Simulation summary

compound; symmetry; case; theory; remark; formation energy [eV]
B2ReTi2; P4/mbm, No. 127; neutral antisite rhenium on the titanium sublattice (Re_Ti), 30-atom cell, μ_i = μ_i(pure element); MACE-MPA-0 (machine-learned potential); -; 1.04
MoSTe; P-3m1, No. 164; neutral antisite tellurium on the molybdenum sublattice (Te_Mo), (0001) biaxial strain ε = +3% (indexed on the ordered crystal's axes), 24 atoms per cell, elemental reference states; MACE-MPA-0 (machine-learned potential); doubtful: it includes the strain energy of another functional's geometry; 3.84